DFT results

Task: estimate the ωB97M-V/SMD//B3LYP-D4 result for the reaction in which H2O2 keeps its own O–O bond while splitting the Y–O bond of Y(OH)2(H2O)–OSi(OH)3 (a cluster model of yttrium silicate) in water (1 M etchant, 3 more waters treated explicitly, bond from the metal to the incoming group forms first) (remark: this method missed its lab check; includes the metal's uptake of water; the metal may hold too few waters; forms with a further bridge, which can be much lower, were left out).
Answer: electronic energy of TS1 (Y–O bond formation and H transfer) relative to the separated reactants -96.9 kJ/mol, relative electronic energy of the intermediate with the bond uncleaved and a new ligand other than water at the metal center (separated reactants = 0) -136.5 kJ/mol and Eel(TS2, Y–O cleavage) − Eel(separated reactants) -100.9 kJ/mol